Computed values

barium molybdenum oxide Ba3MoO6 (C2/m)
functional: DFT-HSE06
minimum first-shell distance around Mo: 1.917 Å
distance from Mo to its farthest first-shell neighbor: 1.921 Å

molybdenum phosphide MoP2 (C2/m)
functional: DFT-r2SCAN
minimum first-shell distance around Mo: 2.472 Å
distance from Mo to its farthest first-shell neighbor: 3.170 Å

intermetallic Mo4WAl (C2/m)
functional: DFT-r2SCAN
minimum first-shell distance around Mo: 2.668 Å
distance from Mo to its farthest first-shell neighbor: 3.210 Å

β-MoMgO4 (C2/m)
functional: DFT-HSE06
minimum first-shell distance around Mo: 1.725 Å
distance from Mo to its farthest first-shell neighbor: 1.836 Å

hafnium molybdenum tin selenide HfMoSn2Se8 (C2/m)
functional: r²SCAN+rVV10
minimum first-shell distance around Mo: 2.592 Å
distance from Mo to its farthest first-shell neighbor: 2.611 Å